[PBE0-D3(BJ)/SMD//B3LYP-D4] Si–Ge bond oxidation by peracetic acid in water (Si(GeH3)(OH)F–GeH3 cluster model of SiGe), 3 further explicit waters, etchant at 1 mol/L, multistep oxidation (remark: this method missed its lab check; the change with temperature is unreliable; ωB97M-V's barriers for Ge and SiGe are far above those from measured etch rates): base-10 logarithm of the per-bond Eyring rate in s⁻¹ at 80 °C and an etchant concentration of 1 mol L⁻¹ = 3.1
[r2SCAN-D4/SMD//B3LYP-D4] splitting of the germanium–oxygen bond of Ge(OH)3-OSiH3, a cluster mimicking the oxide formed from SiGe, by a water molecule in aqueous solution, no further explicit waters, etchant at 1 mol/L, direct path with no adduct (remark: this method missed its lab check; the change with temperature is unreliable): log10 of the Eyring rate constant per bond (s⁻¹) in pure water at 80 °C = -1.8, log10 of the Eyring rate constant per bond (s⁻¹) in pure water at 160 °C = -0.1
[PBE0-D3(BJ)/SMD//B3LYP-D4] aqueous cleavage of the Hf-O bond of Hf(OH)3-OTi(OH)3 (a cluster model of doped or mixed HfO2) by H3PO4, 3 further explicit waters, etchant at 1 mol/L, a path on which the metal first binds the new group (remark: this method missed its lab check; the metal has fewer neighbors than in many solids, so may react far more easily than its film; the metal may hold too few waters; ωB97M-V's barriers on metals are below measured ones; forms with a further bridge, which can be much lower, were left out): base-10 logarithm of the per-bond Eyring rate in s⁻¹ at 25 °C and an etchant concentration of 1 mol L⁻¹ = -0.4
[LC-ωPBE-D3(BJ)/SMD//B3LYP-D4] aqueous cleavage of the Si-O bond of SiF-O at a bridgehead of the cage Si(OSiH2O)3SiH (a cluster model of SiO2) by HF, 3 further explicit waters, etchant at 1 mol/L, associative path (remark: this method missed its lab check; the change with temperature is unreliable): base-10 logarithm of the per-bond Eyring rate in s⁻¹ at 80 °C and an etchant concentration of 1 mol L⁻¹ = 2.8
[PBE0-D3(BJ)/SMD//B3LYP-D4] HF2⁻-mediated Sc–N bond scission in the ScN model cluster ScCl2(H2O)-NHSc(OH)2(H2O) in water, 3 further explicit waters, etchant at 1 mol/L, a path on which the metal first binds the new group (remark: this method missed its lab check; the change with temperature is unreliable; rough, as its top isn't a saddle; the metal has fewer neighbors than in many solids, so may react far more easily than its film; the metal may hold too few waters; ωB97M-V's barriers on metals are below measured ones; forms with a further bridge, which can be much lower, were left out): base-10 logarithm of the per-bond Eyring rate in s⁻¹ at 80 °C and an etchant concentration of 1 mol L⁻¹ = 5.4
[LC-ωPBE-D3(BJ)/SMD//B3LYP-D4] aqueous cleavage of the Si-O bond of Si(OH)3-OB(OH)3⁻ (a cluster model of borosilicate glass) by H3PO4 with H3O⁺, 3 further explicit waters, etchant at 1 mol/L, its parts already together, associative path (remark: this method missed its lab check; the change with temperature is unreliable): log10 of the Eyring rate constant per bond (s⁻¹) at 80 °C and 1 M preassociated etchant = 4.1, log10 of the Eyring rate constant per bond (s⁻¹) at 160 °C and 1 M preassociated etchant = 5.6
[r2SCAN-D4/SMD//B3LYP-D4] Ge–O bond-breaking reaction in aqueous OH⁻ etching of SiGe oxide, modeled by the Ge(OH)3-OSiH3 cluster, 2 further explicit waters, etchant at 1 mol/L, associative path (remark: this method missed its lab check; the change with temperature is unreliable): base-10 logarithm of the per-bond Eyring rate in s⁻¹ at 80 °C and an etchant concentration of 1 mol L⁻¹ = 8.3
[PBE0-D3(BJ)/SMD//B3LYP-D4] HCl-induced cleavage of the Sn-O bond in the Sn(OH)3-OGa(OH)2(H2O) cluster model of an In, Ga, Zn or Sn oxide (e.g. IGZO or ITO), in aqueous solution, 3 further explicit waters, etchant at 1 mol/L, its parts already together, a path on which the metal first binds the new group (remark: this method missed its lab check; the metal has fewer neighbors than in many solids, so may react far more easily than its film; the metal may hold too few waters; ωB97M-V's barriers on metals are below measured ones; forms with a further bridge, which can be much lower, were left out): log10 of the Eyring rate constant per bond (s⁻¹) at 25 °C and 1 M preassociated etchant = 4.4
[ωB97M-V/C-PCM//B3LYP-D4] the aqueous cleavage of the Ti-O bond of Ti(OH)3-OTi(OH)3 (a cluster model of TiO2) by F⁻, 3 further explicit waters, etchant at 1 mol/L, a path on which the metal first binds the new group (remark: this method missed its lab check; the metal has fewer neighbors than in many solids, so may react far more easily than its film; the metal may hold too few waters; ωB97M-V's barriers on metals are below measured ones; forms with a further bridge, which can be much lower, were left out): base-10 logarithm of the per-bond Eyring rate in s⁻¹ at 25 °C and an etchant concentration of 1 mol L⁻¹ = 3.9
[LC-ωPBE-D3(BJ)/SMD//B3LYP-D4] Hf-N bond-breaking reaction in wet etching of an oxidized hafnium nitride surface (modeled as the cluster Hf(OH)3-NHHf(OH)3) by aqueous OH⁻, 3 further explicit waters, etchant at 1 mol/L, hydrolysis (remark: this method missed its lab check; the change with temperature is unreliable; the metal has fewer neighbors than in many solids, so may react far more easily than its film; the metal may hold too few waters; ωB97M-V's barriers on metals are below measured ones; forms with a further bridge, which can be much lower, were left out): base-10 logarithm of the per-bond Eyring rate in s⁻¹ at 80 °C and an etchant concentration of 1 mol L⁻¹ = 3.4
[LC-ωPBE-D3(BJ)/SMD//B3LYP-D4] aqueous cleavage of the Si-B bond of SiH2(OH)-BH3⁻ (a cluster model of boron-doped silicon) by HF2⁻ with NH4⁺, 3 further explicit waters, etchant at 1 mol/L, its parts already together, direct path with no adduct (remark: this method missed its lab check; the change with temperature is unreliable): log10 of the Eyring rate constant per bond (s⁻¹) at 80 °C and 1 M preassociated etchant = -1.6
[LC-ωPBE-D3(BJ)/SMD//B3LYP-D4] Al–O bond-breaking step in the wet etching of Al2O3 (modeled by the Al(OH)2(H2O)-OAl(OH)2(H2O) cluster) by aqueous HO2⁻ with retention of the etchant's O–O bond, 3 further explicit waters, etchant at 1 mol/L, a path on which the metal first binds the new group (remark: this method missed its lab check; the change with temperature is unreliable; the metal has fewer neighbors than in many solids, so may react far more easily than its film; the metal may hold too few waters; ωB97M-V's barriers on metals are below measured ones; forms with a further bridge, which can be much lower, were left out): base-10 logarithm of the per-bond Eyring rate in s⁻¹ at 80 °C and an etchant concentration of 1 mol L⁻¹ = 6.3
[r2SCAN-D4/SMD//B3LYP-D4] Ge-H bond cleavage of cluster GeH(SiH3)2-H (SiGe model) by HF(aq) with H3O⁺(aq), 3 further explicit waters, etchant at 1 mol/L, its parts already together, direct path with no adduct (remark: this method missed its lab check; the change with temperature is unreliable; ωB97M-V's barriers for Ge and SiGe are far above those from measured etch rates): log10 of the Eyring rate constant per bond (s⁻¹) at 80 °C and 1 M preassociated etchant = -7.1
[LC-ωPBE-D3(BJ)/SMD//B3LYP-D4] the aqueous cleavage of the Si-C bond of SiF3-CH2SiH3 (a cluster model of SiC or SiCO) by water (helped by ethylenediamine), 3 further explicit waters, etchant at 1 mol/L, associative path (remark: this method missed its lab check; the change with temperature is unreliable): base-10 logarithm of the per-bond Eyring rate in s⁻¹ at 80 °C and an etchant concentration of 1 mol L⁻¹ = -8.2
[ωB97M-V/C-PCM//B3LYP-D4] aqueous Si-N acid hydrolysis of SiF3-NHSi(OH)3 (SiN cluster model) with H3O⁺, 3 further explicit waters, etchant at 1 mol/L, associative path (remark: this method missed its lab check; the change with temperature is unreliable; ωB97M-V's Si-N barriers are far below those from measured etch rates): base-10 logarithm of the per-bond Eyring rate in s⁻¹ at 80 °C and an etchant concentration of 1 mol L⁻¹ = -0.2, base-10 logarithm of the per-bond Eyring rate in s⁻¹ at 160 °C and an etchant concentration of 1 mol L⁻¹ = 0.0
[LC-ωPBE-D3(BJ)/SMD//B3LYP-D4] Si–N bond cleavage in SiF3-N(CH3)SiH3 (a cluster model of SiCN) by F⁻ in aqueous solution, 3 further explicit waters, etchant at 1 mol/L, associative path (remark: this method missed its lab check; the change with temperature is unreliable; ωB97M-V's Si-N barriers are far below those from measured etch rates): base-10 logarithm of the per-bond Eyring rate in s⁻¹ at 80 °C and an etchant concentration of 1 mol L⁻¹ = 5.6